Simulation summary

| Crystal | Case | Method | Remark | Energy of the transition state relative to the neutral passivated site alone and HF in the gas [eV] |
|---|---|---|---|---|
| a Ga dangling bond (backed by three N) near the interface of SiO2 on the polar faces of Al0.25Ga0.75N | 0.6 Å into the Al0.25Ga0.75N from interface 1, the metal face, (0001), of Al0.25Ga0.75N against SiO2, total charge 0, reaction: among the atoms of Ga-H + HF, a step that breaks Ga-H and F-H and forms Al-F and H-H | r2SCAN+rVV10 | one path at one site in one model; a more direct path may be much lower; an end point may not be fully relaxed; not checked against measurements | -0.75 |